intermetallic SrMg2Ga6 (Immm); r2SCAN; ΔH_f: -0.3 eV per atom
intermetallic Y4Mg3Cu (P4/mmm); r2SCAN; orbital-resolved DOS at E_F for Y 4d (eV⁻¹ per Y atom): 1.03; orbital-resolved DOS at E_F for Cu 3d (eV⁻¹ per Cu atom): 0.11
titanium diphosphide (P4/nmm); r2SCAN; mean Bader charge on titanium atoms: 1.51 e; mean Bader charge on phosphorus atoms: -0.76 e
Na4Li5(BO3)3 (C2/c); r2SCAN; E_hull: 0.0 meV/atom; cohesive energy: 4.99 eV per atom; ρ_calc: 2.41 g/cm³; vs measured: density 2.37 g/cm³ (single crystal, directly measured density)
intermetallic Pd4Au (Immm); r2SCAN; saturation magnetic polarisation J_s: 0.19 T; DOS spin polarization at E_F: -70 %
intermetallic Mn2CrGa (Fm-3m); r2SCAN; magnetic moment: 1.0 μB/atom
Cs3Cd2MnF9 (cesium cadmium manganese fluoride) (P-3m1); r2SCAN+U; volume per atom: 17 Å³ per atom
Cu3O2 (R-3m); r2SCAN; ΔH_f: -0.5 eV per atom
RbK2LiI4 (Cmcm); r2SCAN+rVV10; V_zz(Rb): -0.71 ×10²¹ V/m²; rubidium electric field gradient (EFG) asymmetry parameter: 0.62; modulus of the rubidium nuclear quadrupole coupling e²Qq/h: 2.31 MHz; highest nuclear quadrupole resonance frequency of rubidium: 1.23 MHz; V_zz(K): 0.56 ×10²¹ V/m²; potassium electric field gradient (EFG) asymmetry parameter: 0.24
Ba2CePaO6 (barium cerium protactinium oxide) (Fm-3m); r2SCAN; electron effective mass for density of states calculations: 24 m₀; 300 K effective density of conduction-band states N_C: 3e+21 cm⁻³; splitting between the lowest CB and the next like-spin CB: 0.26 eV; spin splitting between the conduction band edges: 0.06 eV; density of states effective mass of holes: 31 m₀; N_V (300 K): 4.3e+21 cm⁻³
Fe3Ni20B6 (iron nickel boride) (Fm-3m); r2SCAN; volume per atom: 10 Å³ per atom
intermetallic HfRhPt4 (C2/m); r2SCAN; N(E_F) including spin-orbit coupling: 0.72 per eV per atom; cohesive energy with SOC: 5.99 eV per atom
C16H12Cl2OS (P21); r2SCAN+rVV10; n(C 2p) per atom summed over filled states: 2.8; occupied C 2p band center relative to the valence band maximum: -5.68 eV; n(H 1s) per atom summed over filled states: 0.7; occupied H 1s band center relative to the valence band maximum: -6.51 eV; n(O 2p) per atom summed over filled states: 4.6; occupied O 2p band center relative to the valence band maximum: -3.89 eV
intermetallic Ag5Al3 (P1); r2SCAN; width of the hyperbolic frequency range: 0.00 eV; interband ε_2 averaged over 800–2500 nm: 40
MgAg14Sn (P4/mmm); r2SCAN; ΔH_f: 0.0 eV per atom
CsAgTe (cesium silver telluride) (P-6m2); r2SCAN+rVV10; electron effective mass: 0.13 m₀